Calculated properties

* quartz (SiO2) [P3_221], As(Si)–P(Si) complex, charge -1, spin 1/2, about C1 symmetry, nucleus: O with 1 Si at 1.58 Å and 1 As at 2.07 Å, 2.07 Å from the atom with the most spin: DFT-HSE06 (remark: this charge is never the stable one; the sign means little, as η is near 1) ¹⁷O nuclear quadrupole coupling e²Qq/h 2.61 MHz, asymmetry of the EFG tensor 0.95